Relaxed structures from a DFT study of a Ge vacancy near the interface of SiO2 on relaxed Si0.25Ge0.75(001)

They can include metastable forms and reference structures, such as a clean host or a free molecule. Learned potentials proposed many of the starting structures, and made any amorphous part.

A periodic cell (Ge139H8O144Si132), relaxed in HSE06:
423
Lattice="11.2212 11.2212 0 -11.2212 11.2212 0 0.0683 0.5976 30.4881" pbc="T T T"
O -0.673 5.592 0.128
O -0.662 16.791 0.126
O -0.034 0.285 0.405
O -0.093 11.537 0.376
Ge 1.658 7.429 0.515
O -5.817 9.289 0.48
O 5.385 9.276 0.458
O -7.614 11.105 0.488
O 3.581 11.09 0.513
Ge -4.534 12.389 0.52
Ge 6.63 12.405 0.541
Ge 1.657 18.634 0.518
Si 4.799 4.817 0.746
Si 1.009 1.472 0.828
Si -4.534 6.374 0.77
Si -1.144 10.374 0.846
Si 10.095 10.368 0.843
Si 0.969 12.699 0.821
Si 4.788 16.048 0.75
Si -4.528 17.589 0.772
Si -1.582 4.5 0.913
Si -1.582 15.711 0.916
Si 5.889 8.368 1.731
Si -5.332 8.37 1.751
Ge 2.902 5.811 1.882
Si -8.417 11.59 1.864
Si 2.739 11.59 1.859
Ge 2.893 17.028 1.906
Ge 0.087 8.65 1.995
Ge 8.342 11.429 2.021
Ge -5.542 14.147 1.954
Ge 5.605 14.154 1.992
Ge 0.089 19.852 1.993
Ge -0.15 3.034 2.1
Ge -2.875 11.412 2.063
Ge -0.165 14.252 2.127
Ge -2.906 5.74 2.362
Ge -2.898 16.951 2.365
Ge 1.477 4.38 3.335
Ge -6.935 7.272 3.298
Ge 4.289 7.272 3.284
Ge 7.048 9.844 3.316
Ge -9.636 10.023 3.326
Ge -4.146 9.811 3.361
Ge 1.563 10.033 3.361
Ge -6.987 12.808 3.396
Ge 4.08 12.844 3.413
Ge 1.436 15.623 3.375
Ge -1.511 1.61 3.51
Ge -1.357 7.267 3.456
Ge -1.513 12.825 3.549
Ge -1.377 18.494 3.461
Ge -4.202 15.389 3.625
Ge 6.998 15.403 3.606
Ge 0.044 0.152 4.741
Ge 5.563 11.318 4.691
Si 2.855 2.997 4.776
Ge 0.04 5.75 4.773
Ge 5.572 5.761 4.786
Si -8.293 8.643 4.764
Si 2.906 8.613 4.761
Si 8.464 8.647 4.832
Ge -5.515 11.316 4.803
Ge 0.015 11.361 4.807
Ge 0.034 17.019 4.821
Ge 5.546 16.96 4.795
Si -2.748 8.595 4.876
Si 2.701 14.223 4.889
Si -2.79 2.93 4.997
Si -2.756 14.169 5.049
Ge 1.451 1.592 6.139
Ge 1.507 7.156 6.111
Ge 7.021 7.233 6.132
Ge 1.479 18.477 6.136
Si 4.223 4.343 6.174
Si -1.359 4.362 6.201
Ge -4.167 7.133 6.157
Si -1.333 9.937 6.217
Si -6.96 9.982 6.176
Si 4.185 10.005 6.158
Si 9.859 10.006 6.164
Ge 6.979 12.706 6.193
Si 4.143 15.587 6.19
Ge 1.211 12.858 6.349
Si -1.388 15.648 6.259
Ge -4.014 12.675 6.399
Ge 0.06 8.507 7.537
Ge -5.572 8.58 7.541
Ge 5.594 8.637 7.543
Ge 0.036 2.974 7.572
Ge -2.764 5.732 7.585
Ge 2.857 5.732 7.567
Ge -8.347 11.391 7.556
Ge 2.775 11.386 7.565
Ge 8.46 11.354 7.58
Ge -5.562 14.184 7.571
Ge 5.563 14.177 7.555
Ge 2.801 17.007 7.567
Ge -2.796 17.078 7.553
Ge 0.03 19.854 7.565
Ge -2.411 11.305 7.899
Ge -0.344 14.244 7.934
Ge -1.382 1.579 8.992
Ge 1.456 4.339 9.004
Ge -7.001 7.198 8.986
Ge -1.392 7.163 9.006
Ge 4.222 7.197 8.964
Ge -4.112 9.913 8.998
Ge 1.415 9.926 8.982
Ge -9.75 9.995 9.001
Ge 7.043 9.969 8.995
Ge -6.975 12.809 9.01
Ge 4.161 12.804 9.006
Ge 7.037 15.53 8.985
Ge -4.12 15.599 8.966
Ge 1.388 15.616 9.014
Ge -1.391 18.461 9.003
Ge -0.292 11.323 10.085
Si -2.436 14.265 10.079
Ge 0 5.712 10.397
Si -2.83 8.498 10.419
Si -8.33 8.624 10.393
Si 2.838 8.562 10.391
Si 8.43 8.618 10.396
Ge -5.503 11.389 10.369
Ge 5.618 11.392 10.39
Si -8.351 14.209 10.401
Si 2.774 14.211 10.379
Si 8.461 14.178 10.39
Ge 5.578 16.938 10.371
Ge -5.588 16.996 10.372
Ge 0.038 17.06 10.421
Ge 0.037 22.614 10.413
Ge 1.258 12.795 11.601
Ge -3.922 12.858 11.577
Si -1.441 9.907 11.681
Si -6.927 9.994 11.732
Si 4.212 9.964 11.72
Si -6.968 15.586 11.742
Si -1.364 15.608 11.716
Si -1.409 21.208 11.733
Si -1.398 4.31 11.774
Ge -4.229 7.113 11.788
Ge 1.461 7.12 11.751
Ge -9.742 12.836 11.8
Ge 7.066 12.816 11.789
Si 4.167 15.567 11.752
Ge -4.197 18.435 11.765
Ge 1.49 18.445 11.776
Ge -0.037 8.526 13.05
Ge 2.788 11.383 13.021
Ge -5.438 14.268 13.04
Ge -8.274 11.392 13.131
Ge -2.703 11.364 13.114
Ge 5.627 14.274 13.145
Ge -2.79 16.966 13.108
Ge -0.029 19.807 13.09
Ge 0.029 3.006 13.22
Ge -2.805 5.686 13.151
Ge 2.856 5.697 13.196
Ge -5.632 8.57 13.179
Ge 5.566 8.598 13.181
Ge 8.484 11.372 13.182
Ge -0.001 14.238 13.155
Ge 2.827 16.947 13.198
Ge 1.373 9.95 14.382
Ge 1.422 21.202 14.412
Ge -1.393 7.081 14.528
Ge -4.112 9.93 14.527
Ge -6.792 12.835 14.498
Ge 4.262 12.812 14.492
Ge -1.374 18.327 14.526
Ge 4.132 7.202 14.622
Ge 7.084 9.923 14.568
Ge -1.375 12.821 14.592
Ge 9.847 12.82 14.634
Ge -4.194 15.682 14.64
Ge 4.137 18.42 14.631
Ge 1.469 4.339 14.716
Ge 1.439 15.555 14.687
Ge 6.983 15.657 14.685
Si -2.71 8.532 15.903
Si 2.646 8.608 15.9
Ge 0.089 11.348 15.915
Ge 5.718 11.381 15.938
Si -2.704 19.753 15.919
Si 2.666 19.828 15.918
Ge 0.116 22.581 15.94
Ge -5.429 11.372 15.958
Si -8.263 14.097 15.979
Si 2.877 14.09 16.005
Si -2.777 14.24 15.96
Si 8.425 14.23 15.988
Ge 0.018 5.816 16.115
Ge 5.584 5.928 16.104
Ge 0.013 17.038 16.105
Ge 5.566 17.147 16.134
Ge -7.418 10.386 16.996
Ge 3.76 10.382 17.008
Si -0.912 9.521 17.082
Si -9.13 12.1 17.08
Si 2.041 12.089 17.099
Si -0.895 20.744 17.088
Si 0.816 7.839 17.244
Si 0.83 19.054 17.243
Si -3.988 12.781 17.32
Si 7.193 12.769 17.321
Si 4.26 15.512 17.35
Si -4.153 7.392 17.413
Si 7.074 7.383 17.411
Si -6.923 15.523 17.35
Ge -1.31 4.201 17.476
Ge -1.304 15.426 17.467
H -0.277 14.388 17.945
H -0.292 3.156 17.956
O -2.793 12.149 18.286
O 8.378 12.104 18.277
O -3.442 6.287 18.357
O 6.501 8.533 18.45
O -3.469 17.482 18.362
O 3.316 5.069 18.463
O -4.715 8.543 18.455
H 3.973 10.02 18.475
H -7.208 10.051 18.47
Si -5.651 13.901 18.519
Si 5.532 13.89 18.52
O 3.285 16.276 18.469
O -1.331 9.961 18.616
O -1.32 21.181 18.621
O -9.329 12.061 18.737
O 1.847 12.048 18.757
O 1.005 7.715 18.895
O -6.837 12.847 18.944
O 4.344 12.839 18.947
O 1.017 18.924 18.893
Si -2.33 5.495 19.215
Si -2.33 16.717 19.21
Si -2.205 11.095 19.363
Si 9.005 11.08 19.363
O 0.921 5.229 19.623
O 0.896 16.444 19.642
Si 2.409 4.636 19.733
Si -8.269 12.824 19.693
Si 2.915 12.815 19.702
Si 2.384 15.847 19.744
O 2.304 3.056 19.846
O -1.265 6.583 19.788
O -1.274 17.826 19.76
Si 6.66 9.146 19.942
Si -4.554 9.162 19.944
O 2.27 14.269 19.859
O -4.993 14.406 19.908
O 6.189 14.409 19.905
Si 0.335 6.7 19.965
O -3.505 10.383 20.02
O 7.725 10.351 20.037
Si 0.325 17.925 19.963
O -3.079 4.814 20.487
O -6.001 9.692 20.477
O 5.218 9.69 20.472
O -1.243 11.834 20.459
O 9.962 11.838 20.452
O -3.058 16.043 20.5
O -4.062 8.022 21
O 7.137 7.996 20.995
Si -4.5 15.486 20.981
Si 6.698 15.486 20.973
O 5.591 16.66 21.045
O 3.01 5.146 21.127
O 3 16.363 21.131
O -5.62 16.647 21.056
O -8.01 12.223 21.152
O 3.184 12.218 21.162
O 3.996 7.522 21.287
O 3.98 18.746 21.281
O 0.68 7.133 21.478
O 0.663 18.364 21.475
Si 4.24 5.984 21.706
Si -6.787 9.008 21.726
Si 4.438 9.01 21.729
Si 4.229 17.208 21.701
Si -0.651 11.479 21.936
Si 10.579 11.487 21.922
O -10.251 11.486 22.148
O 3.146 9.845 22.193
O -8.075 9.851 22.188
O -1.159 9.971 22.174
O 0.958 11.462 22.18
O -1.128 21.194 22.169
Si -8.645 11.367 22.352
Si 2.566 11.356 22.367
O -4.357 14.718 22.381
O 6.835 14.714 22.371
Si -4.277 8.008 22.608
Si 6.943 8.009 22.604
O -5.669 8.81 22.908
O 5.559 8.824 22.909
O -1.3 12.48 23.018
O 9.936 12.482 23.013
Si 0.515 6.905 23.066
Si 0.51 18.126 23.062
O -4.325 6.497 23.163
O -4.333 17.727 23.176
O 4.21 5.819 23.313
O 8.169 8.694 23.343
O 4.211 17.042 23.308
O -0.188 5.493 23.404
O -3.064 8.689 23.375
O -0.196 16.715 23.395
Si -1.546 9.153 23.496
Si -1.537 20.378 23.485
O -0.459 8.006 23.703
O -0.457 19.227 23.709
O 1.936 7.002 23.811
O -8.112 11.892 23.789
O 3.107 11.884 23.799
O 1.934 18.216 23.801
Si -4.639 14.28 23.903
Si 6.579 14.274 23.896
O -6.008 13.45 24.056
O 5.218 13.434 24.067
O -3.485 13.246 24.346
Si -1.876 13.186 24.348
O 7.744 13.246 24.324
Si 9.352 13.184 24.342
O -1.332 3.459 24.375
O -1.342 14.684 24.372
Si 3.214 6.306 24.493
Si 3.212 17.525 24.488
Si -1.075 5.002 24.661
Si -4.046 5.928 24.657
Si -1.08 16.226 24.655
Si -4.047 17.156 24.666
O -2.447 5.836 24.834
O -1.543 10.065 24.791
O 6.57 15.645 24.778
O -4.652 15.652 24.786
O -2.448 17.063 24.835
O -1.548 21.287 24.782
Si -7.126 12.61 24.861
Si 4.091 12.604 24.87
O 2.809 5.021 25.366
O 3.948 7.388 25.436
O 2.808 16.24 25.362
O 3.943 18.609 25.432
O -4.693 6.985 25.713
O 6.533 6.991 25.726
O -1.407 12.44 25.705
O 9.811 12.435 25.701
O -8.011 13.672 25.686
O 3.211 13.674 25.688
O -6.461 11.586 25.945
O -0.257 5.161 26.036
Si -0.997 10.911 26.009
Si 10.228 10.906 25.999
O 4.745 11.578 25.958
O -0.256 16.387 26.026
O 0.614 10.779 26.126
O 0.62 21.998 26.109
Si 3.228 3.879 26.415
Si -6.028 7.595 26.436
Si 5.193 7.595 26.448
Si 3.228 15.102 26.417
O -5.999 9.163 26.86
O 5.217 9.16 26.882
O -6.564 15.412 27.096
O 4.656 15.419 27.096
Si -6.706 10.588 27.215
Si 4.5 10.583 27.229
O -1.644 10.313 27.367
O 9.59 10.299 27.358
O -8.312 10.444 27.369
O 2.896 10.423 27.382
Si -9.795 11.029 27.494
Si 1.42 11.028 27.511
O 2.188 3.837 27.624
Si -0.491 5.084 27.622
O 2.191 15.062 27.628
Si -0.492 16.303 27.612
O 5.005 6.712 27.792
O -9.905 12.601 27.801
O 1.336 12.602 27.813
O 5.007 17.942 27.786
O -1.993 5.585 27.98
O -1.993 16.803 27.976
O -0.27 3.565 28.179
O -0.273 14.78 28.157
Si -5.981 16.39 28.234
Si 5.237 16.4 28.234
O 0.577 6.099 28.307
O 0.578 17.314 28.3
Si 1.183 2.862 28.397
Si 1.181 14.087 28.396
O -4.42 15.988 28.359
O 6.798 15.994 28.359
Si -0.927 9.765 28.707
O 0.63 10.242 28.684
O -6.182 11.152 28.664
O 5.011 11.166 28.674
Si -0.91 20.977 28.698
O 0.649 21.446 28.664
O -0.881 8.167 28.871
O -0.876 19.382 28.881
Si -3.154 5.44 29.092
Si -3.149 16.653 29.092
Si 0.166 7.096 29.52
Si 0.17 18.303 29.52
O -6.692 16.204 29.673
O 4.524 16.22 29.674
O -3.695 6.832 29.77
H -3.769 13.537 29.768
H 7.333 13.615 29.784
O -3.685 18.045 29.774
O 9.52 10.404 29.94
O 1.586 2.807 29.953
O -1.729 10.391 29.953
O 1.559 14.049 29.959
O -2.557 4.484 30.276
Si -6.104 11.326 30.302
Si 5.087 11.323 30.313
O -2.553 15.695 30.274
H 2.735 9.039 30.461
H 2.736 20.248 30.475

A periodic cell (Ge139H8O144Si132, charge -1, net moment 1 μB), relaxed in HSE06:
423
Lattice="11.2212 11.2212 0 -11.2212 11.2212 0 0.0683 0.5976 30.4881" pbc="T T T"
O -0.696 5.598 0.132
O -0.673 16.785 0.121
O -0.079 0.294 0.391
O -0.106 11.537 0.369
Ge 1.645 7.431 0.523
O -5.845 9.282 0.474
O 5.369 9.278 0.462
O -7.641 11.102 0.472
O 3.563 11.094 0.509
Ge -4.552 12.388 0.52
Ge 6.614 12.407 0.549
Ge 1.645 18.63 0.529
Si 4.787 4.822 0.742
Si 0.977 1.468 0.818
Si -4.552 6.367 0.767
Si -1.156 10.373 0.846
Si 10.07 10.364 0.848
Si 0.952 12.7 0.822
Si 4.773 16.039 0.752
Si -4.542 17.595 0.767
Si -1.598 4.497 0.916
Si -1.596 15.71 0.916
Si -5.348 8.364 1.744
Si 5.872 8.37 1.736
Si -8.453 11.588 1.843
Ge 2.891 5.814 1.887
Si 2.721 11.59 1.86
Ge -5.564 14.15 1.948
Ge 2.878 17.017 1.912
Ge 0.071 8.651 1.999
Ge 8.323 11.427 2.031
Ge 5.586 14.149 2.002
Ge 0.072 19.851 1.998
Ge -0.16 3.038 2.103
Ge -2.892 11.409 2.06
Ge -0.184 14.249 2.13
Ge -2.926 5.734 2.36
Ge -2.914 16.957 2.357
Ge 1.459 4.393 3.344
Ge -6.946 7.262 3.299
Ge 4.273 7.278 3.29
Ge -4.172 9.806 3.349
Ge 7.033 9.841 3.325
Ge -9.649 10.019 3.326
Ge 1.542 10.04 3.368
Ge -7.035 12.81 3.363
Ge 4.061 12.838 3.421
Ge 1.42 15.612 3.382
Ge -1.522 1.611 3.513
Ge -1.381 7.267 3.453
Ge -1.389 18.485 3.467
Ge -1.534 12.825 3.551
Ge -4.219 15.397 3.614
Ge 6.983 15.399 3.613
Ge 0.035 0.151 4.743
Ge -5.582 11.314 4.747
Ge 5.551 11.317 4.702
Si 2.838 3.003 4.772
Ge 0.026 5.769 4.782
Ge 5.558 5.764 4.785
Si -8.315 8.626 4.764
Si 2.889 8.623 4.767
Si 8.454 8.642 4.836
Ge -0.018 11.354 4.817
Ge 0.008 16.995 4.831
Ge 5.532 16.953 4.803
Si -2.765 8.596 4.867
Si 2.677 14.21 4.904
Si -2.797 2.933 5.001
Si -2.802 14.158 5.04
Ge 1.442 1.593 6.14
Ge 1.474 7.196 6.132
Ge 7.013 7.227 6.136
Ge 1.463 18.453 6.14
Si -1.368 4.37 6.205
Si 4.199 4.356 6.174
Ge -4.183 7.136 6.155
Si -6.979 9.97 6.161
Si -1.407 9.967 6.226
Si 4.173 10.008 6.17
Si 9.854 10.001 6.167
Ge 6.974 12.707 6.199
Si 4.13 15.576 6.194
Ge -4.107 12.64 6.317
Si -1.413 15.614 6.268
Ge 1.184 12.843 6.37
Ge -5.585 8.583 7.545
Ge 5.588 8.634 7.546
Ge -8.352 11.387 7.55
Ge -5.58 14.18 7.542
Ge 0.031 2.98 7.572
Ge -2.768 5.746 7.587
Ge 2.838 5.753 7.564
Ge 0.03 8.57 7.555
Ge 2.763 11.381 7.586
Ge 8.457 11.351 7.583
Ge 5.56 14.178 7.563
Ge 2.786 16.984 7.58
Ge -2.804 17.065 7.554
Ge 0.025 19.843 7.566
Ge -2.486 11.431 7.831
Ge -0.384 14.214 7.971
Ge -4.099 9.941 8.944
Ge -1.384 1.58 8.992
Ge 1.452 4.347 9.004
Ge -1.393 7.184 9.005
Ge 4.225 7.191 8.972
Ge -9.751 9.989 8.998
Ge 1.4 9.957 9.037
Ge 7.043 9.963 8.998
Ge -6.977 12.81 9.002
Ge 4.161 12.806 9.015
Ge 7.039 15.538 8.985
Ge -4.11 15.562 8.957
Ge 1.379 15.582 9.027
Ge -1.391 18.445 9.003
Ge 4.213 18.411 8.978
Si -2.391 14.23 10.048
Ge -0.22 11.445 10.168
Ge -5.495 11.382 10.348
Ge 0.001 5.727 10.395
Si -8.328 8.62 10.391
Si -2.804 8.556 10.401
Si 2.846 8.568 10.392
Ge 5.622 11.39 10.394
Si -8.351 14.21 10.393
Si 2.794 14.211 10.41
Si 8.464 14.184 10.39
Ge -5.575 16.974 10.359
Ge 0.044 17.048 10.424
Ge 5.595 16.959 10.374
Si -2.788 19.829 10.395
Ge 0.038 22.611 10.409
Ge -3.898 12.841 11.556
Si -1.379 9.937 11.675
Si -6.919 9.996 11.722
Si 4.228 9.959 11.734
Ge 1.348 12.776 11.684
Si -6.96 15.578 11.739
Si -1.344 15.579 11.712
Si -1.406 21.202 11.731
Si -1.393 4.321 11.77
Ge 1.471 7.125 11.754
Ge -4.2 7.152 11.767
Ge -9.74 12.837 11.793
Ge 7.072 12.817 11.789
Si 4.191 15.579 11.755
Ge -4.185 18.413 11.762
Ge 1.495 18.44 11.775
Ge -5.418 14.255 13.022
Ge -2.794 5.708 13.142
Ge -0.026 8.529 13.057
Ge -8.268 11.392 13.122
Ge -2.677 11.358 13.109
Ge 2.857 11.387 13.082
Ge -2.769 16.945 13.102
Ge -0.022 19.803 13.088
Ge 0.033 3.011 13.213
Ge 2.866 5.696 13.191
Ge -5.619 8.579 13.173
Ge 5.585 8.585 13.178
Ge 8.49 11.371 13.179
Ge 0.035 14.234 13.171
Ge 5.642 14.278 13.153
Ge 2.838 16.948 13.201
Ge 1.396 9.946 14.39
Ge 1.429 21.202 14.407
Ge -1.373 7.082 14.532
Ge -4.094 9.933 14.524
Ge -6.779 12.832 14.485
Ge 4.311 12.813 14.534
Ge -1.362 18.317 14.524
Ge 4.144 7.198 14.621
Ge 7.098 9.917 14.568
Ge -1.359 12.821 14.592
Ge 9.855 12.822 14.627
Ge -4.184 15.671 14.634
Ge 4.149 18.427 14.625
Ge 1.479 4.339 14.709
Ge 1.455 15.559 14.701
Ge 7 15.669 14.676
Si -2.696 8.53 15.905
Si 2.661 8.602 15.908
Ge 0.104 11.345 15.918
Si -2.689 19.748 15.917
Si 2.676 19.831 15.915
Ge 0.125 22.585 15.933
Ge -5.419 11.37 15.951
Ge 5.753 11.371 15.965
Si -8.251 14.096 15.966
Si 2.897 14.094 16.021
Si -2.765 14.236 15.96
Si 8.434 14.234 15.982
Ge 0.029 5.811 16.117
Ge 5.597 5.923 16.099
Ge 0.029 17.042 16.112
Ge 5.577 17.151 16.129
Ge -7.41 10.39 16.992
Ge 3.775 10.378 17.014
Si -0.898 9.519 17.084
Si -9.12 12.105 17.072
Si 2.055 12.087 17.101
Si -0.882 20.749 17.084
Si 0.829 7.834 17.245
Si 0.84 19.061 17.244
Si -3.982 12.779 17.315
Si 7.213 12.772 17.328
Si -6.916 15.52 17.342
Si -4.144 7.392 17.409
Si 4.275 15.521 17.359
Si -4.137 18.603 17.407
Ge -1.3 4.197 17.473
Ge -1.297 15.428 17.468
H -0.292 3.149 17.967
H -0.274 14.393 17.958
O -2.794 12.143 18.289
O 8.404 12.133 18.297
O -3.446 6.282 18.362
O 6.509 8.535 18.446
O -3.462 17.488 18.37
O 3.318 5.06 18.458
O -4.709 8.542 18.454
H 3.975 10.021 18.485
H -7.203 10.057 18.468
Si -5.644 13.901 18.512
Si 5.546 13.894 18.521
O 3.309 16.293 18.485
O -1.322 9.958 18.62
O -1.307 21.191 18.618
O -9.323 12.073 18.73
O 1.862 12.041 18.763
O 1.016 7.708 18.899
O 4.359 12.839 18.948
O 1.023 18.934 18.898
O -6.827 12.848 18.951
Si -2.326 5.49 19.208
Si -2.323 16.717 19.212
Si -2.201 11.09 19.363
Si 9.021 11.088 19.364
O 0.92 5.219 19.622
O 0.912 16.452 19.648
Si 2.412 4.634 19.73
Si -8.261 12.823 19.692
Si 2.929 12.818 19.699
Si 2.398 15.852 19.748
O -1.263 6.582 19.782
O 2.281 14.273 19.846
O -1.265 17.824 19.768
O 2.319 3.056 19.869
Si 6.672 9.149 19.935
Si -4.55 9.159 19.942
O -4.982 14.412 19.898
O 6.199 14.399 19.915
Si 0.337 6.693 19.96
O -3.497 10.376 20.027
O 7.738 10.353 20.031
Si 0.334 17.931 19.963
O -3.07 4.812 20.488
O -5.997 9.687 20.477
O 5.233 9.699 20.471
O -1.24 11.833 20.46
O 9.975 11.839 20.463
O -3.053 16.05 20.507
O -4.064 8.016 21
O 7.146 8 20.991
Si -4.498 15.489 20.975
Si 6.71 15.481 20.975
O -5.622 16.648 21.05
O 3.007 5.166 21.12
O -8.01 12.207 21.148
O 3.007 16.35 21.146
O 5.6 16.653 21.053
O 3.196 12.233 21.165
O 4.008 7.531 21.286
O 3.986 18.736 21.278
O 0.676 7.127 21.475
O 0.668 18.373 21.477
Si 4.242 5.991 21.701
Si -6.786 9.001 21.723
Si 4.452 9.019 21.725
Si 4.237 17.201 21.706
Si -0.642 11.48 21.933
Si 10.582 11.486 21.933
O -8.077 9.84 22.186
O 3.159 9.854 22.188
O -1.144 9.971 22.176
O -10.249 11.48 22.162
O 0.968 11.466 22.173
O -1.133 21.196 22.179
Si -8.643 11.357 22.352
Si 2.576 11.363 22.363
O -4.366 14.718 22.376
O 6.852 14.716 22.378
Si -4.277 8.009 22.607
Si 6.948 8.005 22.599
O -5.672 8.806 22.909
O 5.572 8.831 22.907
O -1.287 12.482 23.018
O 9.938 12.483 23.024
Si 0.509 6.897 23.06
Si 0.515 18.13 23.062
O -4.319 6.501 23.168
O -4.343 17.721 23.168
O 4.206 5.822 23.308
O 8.181 8.667 23.346
O 4.222 17.043 23.314
O -0.191 5.483 23.4
O -3.069 8.705 23.367
O -0.202 16.723 23.391
Si -1.546 9.153 23.493
Si -1.534 20.374 23.493
O -0.473 7.992 23.698
O -0.438 19.238 23.721
O 1.928 7.001 23.808
O -8.106 11.882 23.788
O 3.111 11.886 23.799
O 1.94 18.209 23.799
Si -4.639 14.278 23.897
Si 6.583 14.276 23.901
O -6 13.435 24.055
O 5.22 13.437 24.068
Si -1.868 13.188 24.346
O -3.476 13.254 24.336
O 7.747 13.251 24.337
O -1.322 3.455 24.399
Si 9.355 13.183 24.355
O -1.326 14.683 24.379
Si 3.209 6.307 24.488
Si 3.215 17.519 24.49
Si -1.073 5.004 24.665
Si -4.047 5.929 24.661
Si -1.082 16.231 24.653
Si -4.056 17.153 24.659
O -2.449 5.831 24.835
O -1.538 10.058 24.792
O -4.661 15.649 24.781
O 6.566 15.648 24.782
O -2.458 17.057 24.826
O -1.569 21.282 24.791
Si -7.125 12.604 24.86
Si 4.095 12.605 24.872
O 2.805 5.022 25.361
O 3.941 7.392 25.429
O 2.805 16.232 25.357
O 3.939 18.601 25.44
O -4.694 6.986 25.716
O 6.525 6.991 25.717
O -1.411 12.436 25.703
O 9.81 12.428 25.712
O -8.009 13.674 25.674
O 3.21 13.669 25.69
O -6.47 11.581 25.949
O -0.253 5.186 26.036
Si -0.997 10.908 26.008
Si 10.218 10.897 26.007
O 4.75 11.579 25.958
O -0.262 16.406 26.025
O 0.614 10.78 26.123
O 0.609 21.979 26.112
Si 3.223 3.878 26.41
Si -6.03 7.591 26.443
Si 5.187 7.597 26.441
Si 3.223 15.099 26.418
O -6.005 9.159 26.864
O 5.213 9.162 26.876
O -6.571 15.413 27.092
O 4.651 15.417 27.094
Si -6.715 10.583 27.219
Si 4.499 10.585 27.231
O -1.645 10.312 27.365
O 9.578 10.295 27.365
O -8.322 10.433 27.369
O 2.894 10.43 27.377
Si -9.804 11.02 27.496
Si 1.417 11.031 27.51
O 2.18 3.829 27.615
Si -0.498 5.087 27.621
O 2.184 15.061 27.627
Si -0.5 16.31 27.611
O 4.997 6.714 27.782
O -9.91 12.596 27.785
O 1.326 12.604 27.809
O 5.006 17.936 27.791
O -2.002 5.584 27.975
O -2.002 16.806 27.973
O -0.282 14.782 28.143
O -0.283 3.557 28.151
Si -5.99 16.393 28.231
Si 5.234 16.392 28.238
O 0.571 6.087 28.322
O 0.573 17.314 28.301
Si 1.168 2.856 28.384
Si 1.17 14.09 28.395
O -4.429 15.992 28.352
O 6.794 15.985 28.354
Si -0.929 9.762 28.706
O 0.628 10.241 28.68
O -6.193 11.151 28.663
O 5.008 11.165 28.675
Si -0.921 20.973 28.706
O 0.636 21.451 28.672
O -0.881 8.164 28.86
O -0.879 19.377 28.877
Si -3.16 5.434 29.09
Si -3.16 16.657 29.089
Si 0.158 7.093 29.529
Si 0.166 18.3 29.525
O -6.706 16.212 29.666
O 4.517 16.207 29.672
O -3.709 6.822 29.767
H -3.798 13.532 29.759
H 7.317 13.614 29.791
O -3.699 18.05 29.765
O 1.555 2.804 29.941
O -1.734 10.386 29.949
O 9.498 10.388 29.945
O 1.54 14.053 29.957
O -2.56 4.475 30.269
Si -6.123 11.323 30.304
Si 5.073 11.326 30.318
O -2.566 15.698 30.27
H 2.718 9.039 30.456
H 2.725 20.241 30.48
